Simulation summary

crystal, symmetry, system, theory, remark, on-site force constant of Pt (in any direction) [eV/Å²]
3C-SiC, F-43m, "Pt on C's site, charge +2", HSE06 hybrid DFT, "from a small supercell, whose images affect the defect strongly", 22.9